{"compound": "(001) Ru2 S1 Sb2 Te1 surface", "space_group": "P2_1, monoclinic", "system": "t_film = 18.0 Å", "method": "PBEsol", "remark": "doubtful: it includes the strain energy of another functional's geometry", "E_surf [J/m^2]": 1.73}
{"compound": "(11-20) Al2 N1 P1 surface", "space_group": "R3m, rhombohedral", "system": "t_film = 8.6 Å", "method": "PET-OMat-S (machine-learned potential)", "E_surf [J/m^2]": 0.45}
{"compound": "Ta2O5", "space_group": "Cmmm", "system": "(010) surface, 13.0 Å film", "method": "PBEsol", "E_surf [J/m^2]": 0.75}
{"compound": "InAlSb2", "space_group": "P3m1", "system": "(11-20) surface, 6.7 Å film", "method": "PBEsol", "E_surf [J/m^2]": 0.48}
{"compound": "(11-20) Pb1 Se1 Sn2 Te2 surface", "space_group": "P3m1, trigonal", "system": "t_film = 6.6 Å", "method": "RPBE", "remark": "doubtful: it includes the strain energy of another functional's geometry", "E_surf [J/m^2]": 0.22}
{"compound": "(10-11) intermetallic AuInSn surface", "space_group": "R-3m, rhombohedral", "system": "t_film = 8.0 Å", "method": "PBE", "remark": "doubtful: it includes the strain energy of another functional's geometry", "E_surf [J/m^2]": 0.55}
{"compound": "(110) intermetallic Fe2Co surface", "space_group": "Cmme, orthorhombic", "system": "t_film = 3.5 Å", "method": "PET-OMat-S (machine-learned potential)", "E_surf [J/m^2]": 2.53}
{"compound": "HfGeO4", "space_group": "I41/a", "system": "(001) surface, 10.4 Å film", "method": "MACE-MPA-0 (machine-learned potential)", "E_surf [J/m^2]": 0.89}
{"compound": "lime (CaO)", "system": "(110) surface plane, t_film = 6.8 Å", "method": "r²SCAN", "remark": "doubtful: it includes the strain energy of another functional's geometry", "E_surf [J/m^2]": 1.63, "experimental value": "CaO (Fm-3m): mean surface energy 1.31 J/m² (296 K, total surface energy, heat of solution)"}
{"compound": "niobium manganese germanide NbMnGe4", "space_group": "C2/m, monoclinic", "system": "(100) surface plane, t_film = 4.2 Å", "method": "PBE", "E_surf [J/m^2]": 0.89}
{"compound": "(010) As1 Nb1 P1 Ta1 surface", "space_group": "Imm2, orthorhombic", "system": "t_film = 5.1 Å", "method": "PBEsol", "E_surf [J/m^2]": 2.83}
{"compound": "PtCoOSe", "space_group": "R3m", "system": "(11-20) surface, 7.9 Å film", "method": "PBE", "E_surf [J/m^2]": 0.44}